{"compound": "FrSnBr3", "space_group": "Pm-3m", "system": "Al substituting for Sn, 25% Al", "method": "HSE06", "remark": "doubtful", "theoretical largest Eg near the Fermi energy [eV]": 0.643, "total spin moment ms of the cell [Bohr magnetons]": 0.500, "maximum site-projected spin moment [Bohr magnetons]": 0.111}
{"compound": "TlCrF6", "space_group": "R-3, no. 148", "system": "neutral Xe at an interstitial site, 32 atoms/cell", "method": "DD-PBE0", "theoretical largest Eg near the Fermi energy [eV]": 3.375, "theoretical HOMO-LUMO energy gap ΔEHL [eV]": 3.375, "total spin moment ms of the cell [Bohr magnetons]": 12, "maximum site-projected spin moment [Bohr magnetons]": 2.855}
{"compound": "Zr3Se4Te2", "system": "neutral Se vacancy (site 1 of 2) in a sheet, 27 atoms/cell", "method": "HSE06", "theoretical largest Eg near the Fermi energy [eV]": 0.592}
{"compound": "yttrium monoaluminate", "space_group": "Pnma, no. 62", "system": "In-for-Al substitution, doped with 25% indium", "method": "HSE06", "theoretical largest Eg near the Fermi energy [eV]": 6.704, "theoretical HOMO-LUMO energy gap ΔEHL [eV]": 6.704}
{"compound": "monoclinic barium bismuth oxide", "space_group": "C2/m, no. 12", "system": "W-for-Bi substitution (site 2 of 2), substitution level 1/6", "method": "r2SCAN", "theoretical largest Eg near the Fermi energy [eV]": 0.427}
{"compound": "InGa3P3As", "space_group": "Cm, no. 8", "system": "neutral P antisite on the Ga site (site 1 of 4), 32 atoms/cell", "method": "PBEsol", "theoretical largest Eg near the Fermi energy [eV]": 0.402, "theoretical HOMO-LUMO energy gap ΔEHL [eV]": 0.317}
{"compound": "Ag3MnP2O8", "space_group": "P-1, no. 2", "method": "HSE06", "theoretical largest Eg near the Fermi energy [eV]": 2.860, "theoretical HOMO-LUMO energy gap ΔEHL [eV]": 2.860, "maximum site-projected spin moment [Bohr magnetons]": 3.491}
{"compound": "Cu2ZnSiS2Te2", "space_group": "C2, no. 5", "system": "Br-for-S substitution, substitution level 1/8", "method": "HSE06", "theoretical largest Eg near the Fermi energy [eV]": 0.783, "theoretical HOMO-LUMO energy gap ΔEHL [eV]": 0.000}
{"compound": "CuPN2", "space_group": "I-42d", "system": "Al substituting for Cu, 1 in 8", "method": "PBEsol", "theoretical largest Eg near the Fermi energy [eV]": 1.239, "theoretical HOMO-LUMO energy gap ΔEHL [eV]": 0.000}
{"compound": "MnNiF6", "space_group": "R-3, no. 148", "method": "PBE0", "theoretical largest Eg near the Fermi energy [eV]": 4.316, "theoretical HOMO-LUMO energy gap ΔEHL [eV]": 4.316, "maximum site-projected spin moment [Bohr magnetons]": 2.940}
{"compound": "RbK2BiI6", "space_group": "R3, no. 146", "system": "Sn-for-Bi substitution, substitution level 1/4", "method": "PBEsol", "theoretical largest Eg near the Fermi energy [eV]": 1.947, "theoretical HOMO-LUMO energy gap ΔEHL [eV]": 0.071}
{"compound": "MgCd2S3", "space_group": "P3m1", "system": "neutral S vacancy (next to 4 Cd), 24-atom cell", "method": "WC", "theoretical largest Eg near the Fermi energy [eV]": 1.284, "theoretical HOMO-LUMO energy gap ΔEHL [eV]": 1.284}
{"compound": "MgMn2SnO6", "space_group": "R3, no. 146", "system": "Cl-for-O substitution (site 1 of 2), substitution level 1/24", "method": "HSE06", "theoretical largest Eg near the Fermi energy [eV]": 1.568, "theoretical HOMO-LUMO energy gap ΔEHL [eV]": 1.568, "total spin moment ms of the cell [Bohr magnetons]": 33, "maximum site-projected spin moment [Bohr magnetons]": 4.316}
{"compound": "dimagnesium silicate", "space_group": "P-3m1, no. 164", "system": "Mn-for-Si substitution, substitution level 1/6", "experiment": "undoped Mg2SiO4 (forsterite, Pnma): band gap 8.4 eV (single crystal)", "method": "HSE06", "theoretical largest Eg near the Fermi energy [eV]": 3.122, "theoretical HOMO-LUMO energy gap ΔEHL [eV]": 3.122, "total spin moment ms of the cell [Bohr magnetons]": 3, "maximum site-projected spin moment [Bohr magnetons]": 2.555}
{"compound": "B6As5Sb", "space_group": "Pm, no. 6", "system": "Ga-for-B substitution (site 6 of 6), substitution level 1/24", "method": "LDA", "theoretical largest Eg near the Fermi energy [eV]": 0.844, "theoretical HOMO-LUMO energy gap ΔEHL [eV]": 0.844}
{"compound": "ferrous selenate", "space_group": "Pmn21, no. 31", "system": "N-for-O substitution (site 1 of 3), doped with 12.5% nitrogen", "method": "HISS", "remark": "not the ground state; doubtful", "theoretical largest Eg near the Fermi energy [eV]": 3.221}
{"compound": "alpha-dimagnesium tricarbide", "system": "Zn-for-C substitution (2-fold site), substitution level 1/24", "method": "HSE06", "theoretical largest Eg near the Fermi energy [eV]": 1.406, "theoretical HOMO-LUMO energy gap ΔEHL [eV]": 0.403, "total spin moment ms of the cell [Bohr magnetons]": 2, "maximum site-projected spin moment [Bohr magnetons]": 0.203}
{"compound": "titanium disulphide", "space_group": "I41/amd, no. 141", "system": "Ce-for-Ti substitution, substitution level 1/8", "experiment": "undoped TiS2 (C6, P-3m1): optical gap 0.7 eV (298 K, Ti1+xS2, x near 0)", "method": "HSE06", "theoretical largest Eg near the Fermi energy [eV]": 0.626, "theoretical HOMO-LUMO energy gap ΔEHL [eV]": 0.626}
{"compound": "hawleyite (cadmium monosulfide)", "system": "Mo-for-Cd substitution, substitution level 1/16", "experiment": "undoped CdS (zincblende, F-43m): band gap 2.4 eV (300 K, direct)", "method": "r2SCAN", "theoretical largest Eg near the Fermi energy [eV]": 1.785, "theoretical HOMO-LUMO energy gap ΔEHL [eV]": 0.000}
{"compound": "La3NiInSbS6", "space_group": "P1", "system": "close pair", "method": "HSE06", "remark": "not the ground state", "theoretical largest Eg near the Fermi energy [eV]": 1.132, "theoretical HOMO-LUMO energy gap ΔEHL [eV]": 1.132, "total spin moment ms of the cell [Bohr magnetons]": 4, "maximum site-projected spin moment [Bohr magnetons]": 1.548}
{"compound": "Pb2Cd2S3Se", "space_group": "R-3m", "method": "optPBE-vdW", "theoretical largest Eg near the Fermi energy [eV]": 0.619, "theoretical HOMO-LUMO energy gap ΔEHL [eV]": 0.619}
{"compound": "K4PdP2S8", "space_group": "P-1, no. 2", "system": "Te-for-S substitution (site 1 of 4), doped with 12.5% tellurium", "method": "RS-DDH", "theoretical largest Eg near the Fermi energy [eV]": 3.161, "theoretical HOMO-LUMO energy gap ΔEHL [eV]": 3.161}
{"compound": "W3MoS3Se5", "space_group": "Pm, no. 6", "system": "As-for-Se substitution (site 5 of 5), substitution level 1/20", "method": "HSE06", "theoretical largest Eg near the Fermi energy [eV]": 1.244, "theoretical HOMO-LUMO energy gap ΔEHL [eV]": 0.000}
{"compound": "Cs2CaI4", "space_group": "I4/mmm, no. 139", "system": "Br-for-I substitution (2-fold site), substitution level 1/20", "method": "optB88-vdW", "theoretical largest Eg near the Fermi energy [eV]": 3.724, "theoretical HOMO-LUMO energy gap ΔEHL [eV]": 3.724}